First-principles data

With r2SCAN+SOC, we obtain for the (001) surface of BaCa2Sn [Cmcm] (9.0 Å film) a WF of 2.42 eV.
Calculations on tetragonal AgSn₄Se₅(110) [I4/m, #87] (19.6 Å thin film) with DFT-r2SCAN yield a WF of 4.68 eV.
Calculations on the (10-10) surface of La3Pt2NiIn3 [P-62m] (13.1 Å film) with DFT-HSE06 yield a WF of 2.75 eV.
Calculations on L12 ZrAl₃(111) [Pm-3m, #221] (11.8 Å thin film) with TASK yield a WF of 4.22 eV. As measured, ZrAl3 (phase not stated) has a work function of 3.31 eV (1400 K, approximate).
Calculations on the (110) surface of NbW3Mo2 [Imma] (4.0 Å film) with r2SCAN+SOC yield a WF of 4.16 eV.
Calculations on a (11-20) film of LaIrAs2 (about 10 Å thick (on the ordered crystal's own axes), with Y for the outermost La) with HISS yield a WF of 4.25 eV.
Calculations on a thin (101)-oriented layer of Fe₈N (thickness ≈ 8 Å, Co substituted for the outermost Fe) with DFT-PBEsol yield a WF of 5.12 eV.
With DFT-HSE06, we obtain for a (001) film of LaZn2In (about 8 Å thick (on the ordered crystal's own axes), with Al for the outermost In) a WF of 3.24 eV.
Calculations on a 2D form of HfNbSn₂S₈ with HSE12s yield a WF of 5.79 eV.
Calculations on a thin (001)-oriented layer of Ba₄InO (thickness ≈ 9 Å, indices referred to the ordered cell, Sr substituted for the outermost Ba) with HSEsol (remark: doubtful: this k-mesh is coarse for a metal) yield a WF of 2.34 eV.
Calculations on monoclinic Ni₃Si₄(001) [C2/m, #12] (13.5 Å thin film) with MS-PBEl yield a WF of 4.39 eV.
With mBEEF, we obtain for hexagonal Ru₃Co(0001) [P6₃/mmc, #194] (8.3 Å thin film) a WF of 5.13 eV.
With DFT-r2SCAN, we obtain for tetragonal ScRuNiSi₂(100) [I-4m2, #119] (7.7 Å thin film) a WF of 4.51 eV.
With DFT-PBEsol, we obtain for tetragonal TaPd₂(001) [I4/mmm, #139] (12.5 Å thin film) a WF of 5.18 eV.
With DFT-r2SCAN, we obtain for tetragonal PdPtGe(100) [I-4m2, #119] (4.0 Å thin film) a WF of 5.00 eV.
With DFT-r2SCAN, we obtain for CsCl-type NpTe(110) (10.4 Å thin film) a WF of 3.00 eV.
With AM05, we obtain for monoclinic PdAuAg₄(100) [C2/m, #12] (17.0 Å thin film) a WF of 4.06 eV.
With DFT-r2SCAN, we obtain for orthorhombic In₆AsSb₅(010) [Amm2, #38] (8.9 Å thin film) a WF of 4.42 eV.
Calculations on the (11-20) surface of Ir2CoAl [P3m1] (8.1 Å film) with DFT-PBEsol yield a WF of 4.67 eV.
With DFT-r2SCAN, we obtain for monoclinic Pd₂Au₃CuSn₆(110) [C2/m, #12] (12.3 Å thin film) a WF of 4.45 eV.
Calculations on orthorhombic HfZrZn₄(100) [Immm, #71] (6.4 Å thin film) with r2SCAN+SOC yield a WF of 4.47 eV.
Calculations on the (100) surface of Ta5Co [C2/m] (14.4 Å film) with DFT-PBEsol yield a WF of 4.12 eV.
With DFT-PBEsol, we obtain for orthorhombic Mg₈Ag₂In(010) [Imm2, #44] (21.3 Å thin film) a WF of 3.70 eV.
With HSE03+SOC, we obtain for monoclinic Nb₂W₂Mo₃(100) [C2/m, #12] (14.9 Å thin film) a WF of 3.88 eV.
With DFT-r2SCAN, we obtain for tetragonal Ti₂Ni(101) [I4/mcm, #140] (13.2 Å thin film) a WF of 3.83 eV.
Calculations on the (110) surface of FeCo5Al4 [P4/mmm] (4.0 Å film) with DFT-HSE06 (remark: doubtful) yield a WF of 4.25 eV.
Calculations on the (10-10) surface of FeCo3Ni8 [P-31m] (3.7 Å film) with DFT-r2SCAN yield a WF of 4.21 eV.
Calculations on hexagonal BaIrO₃(10-10) [P6₃mc, #186] (19.8 Å thin film) with HSEsol yield a WF of 3.49 eV.
With DFT-PBEsol, we obtain for the (11-20) surface of IrO3 [R-3c] (7.2 Å film) a WF of 6.59 eV.
Calculations on tetragonal LaYGa₂(110) [P4/mmm, #123] (5.1 Å thin film) with optPBE-vdW yield a WF of 3.20 eV.
Calculations on a (110) film of HgSb2 (about 10 Å thick, with Bi for the outermost Sb) with DFT-r2SCAN yield a WF of 4.10 eV.
With AM05, we obtain for monoclinic Mn₂Ni₄Zn₃(001) [C2/m, #12] (22.1 Å thin film) a WF of 3.85 eV.